Computed values

FeGe7Mn8N16 in P-4, #81 (double counting: fixed, bands: r2scan, kelvin: 900) was studied in r2SCAN+DMFT at 900 K with a fixed double counting, where its change in resistivity ρ on lowering the assumed scattering rate from Γ to Γ/10 equals 21 %, its thermoelectric power factor S²σ of the paramagnetic phase at 900 K from DMFT equals 0.0 μW/(cm K²) and its paramagnetic-state electron thermal conductivity at 900 K from dynamical mean-field theory equals 0.9 W m-1 K-1. Within r2SCAN+DMFT at 600 K, the ruthenium vanadium oxide Ru2VO6 in P4_2/mnm, #136 (double counting: following, bands: r2scan, kelvin: 600) is found to have a change in resistivity ρ on lowering the assumed scattering rate from Γ to Γ/10 of 61 %. the Fe-Co-Ir compound Fe3Co2Ir3 in R-3m, #166 was studied in r2SCAN+DMFT at 600 K with a fixed double counting, where its change in resistivity ρ on lowering the assumed scattering rate from Γ to Γ/10 equals 17 %, its thermoelectric power factor S²σ of the paramagnetic phase at 600 K from DMFT equals 0.0 μW/(cm K²) and its DMFT-calculated κel at 600 K equals 24.5 W m-1 K-1. KIr2O4 in P21/m (double counting: following, bands: r2scan, kelvin: 600) was studied in r2SCAN+DMFT at 600 K, where its change in resistivity ρ on lowering the assumed scattering rate from Γ to Γ/10 equals 38 % and its paramagnetic-state electron thermal conductivity at 600 K from dynamical mean-field theory equals 1.6 W m-1 K-1. the dysprosium manganese boride DyMnB4 in Pbam, #55 (double counting: fixed, bands: r2scan, kelvin: 600) was studied in r2SCAN+DMFT at 600 K with a fixed double counting, where its change in resistivity ρ on lowering the assumed scattering rate from Γ to Γ/10 equals 47 %. Mg2MnAu3Sb3 in Imm2 (double counting: fixed, bands: r2scan, kelvin: 600) was studied in r2SCAN+DMFT at 600 K with no U on the anions and a fixed double counting, where its change in resistivity ρ on lowering the assumed scattering rate from Γ to Γ/10 equals 18 % and its paramagnetic-state electron thermal conductivity at 600 K from dynamical mean-field theory equals 5.8 W m-1 K-1. Within r2SCAN+DMFT at 600 K with a fixed double counting, Mn3NTe in Pm-3m, #221 (double counting: fixed, bands: r2scan, kelvin: 600) is found to have a change in resistivity ρ on lowering the assumed scattering rate from Γ to Γ/10 of 3 %, a thermoelectric power factor S²σ of the paramagnetic phase at 600 K from DMFT of 2.9 μW/(cm K²) and a paramagnetic-state electron thermal conductivity at 600 K from dynamical mean-field theory of 4.1 W m-1 K-1. vanadium(II) oxide (VO) in R-3, #148 (double counting: following, bands: r2scan, kelvin: 600) was studied in r2SCAN+DMFT at 600 K, where its change in resistivity ρ on lowering the assumed scattering rate from Γ to Γ/10 equals 8 %, its thermoelectric power factor S²σ of the paramagnetic phase at 600 K from DMFT equals 0.1 μW/(cm K²) and its paramagnetic-state electron thermal conductivity at 600 K from dynamical mean-field theory equals 4.6 W m-1 K-1. Within r2SCAN+DMFT at 600 K with a fixed double counting, the iron cobalt nickel silicide Fe3Co2NiSi2 in P-4m2, #115 (double counting: fixed, bands: r2scan, kelvin: 600) is found to have a change in resistivity ρ on lowering the assumed scattering rate from Γ to Γ/10 of 4 %, a thermoelectric power factor S²σ of the paramagnetic phase at 600 K from DMFT of 5.5 μW/(cm K²) and a paramagnetic-state electron thermal conductivity at 600 K from dynamical mean-field theory of 9.7 W m-1 K-1. Within r2SCAN+DMFT at 600 K with a fixed double counting, AsFe2Mn2S in Cmcm, #63 (double counting: fixed, bands: r2scan, kelvin: 600) is found to have a change in resistivity ρ on lowering the assumed scattering rate from Γ to Γ/10 of 1 %, a thermoelectric power factor S²σ of the paramagnetic phase at 600 K from DMFT of 0.8 μW/(cm K²) and a paramagnetic-state electron thermal conductivity at 600 K from dynamical mean-field theory of 5.9 W m-1 K-1. Within r2SCAN+DMFT at 600 K with a fixed double counting, Fe9Te8 in Fm-3m (double counting: fixed, bands: r2scan, kelvin: 600) is found to have a change in resistivity ρ on lowering the assumed scattering rate from Γ to Γ/10 of 0.00 %, a thermoelectric power factor S²σ of the paramagnetic phase at 600 K from DMFT of 0.6 μW/(cm K²) and a paramagnetic-state electron thermal conductivity at 600 K from dynamical mean-field theory of 3.7 W m-1 K-1. Within PBEsol+DMFT at 600 K with a fixed double counting, Al4Fe2Ga2Ru9Ta in C2/m, #12 (double counting: fixed, bands: pbesol, kelvin: 600) is found to have a change in resistivity ρ on lowering the assumed scattering rate from Γ to Γ/10 of 46 %.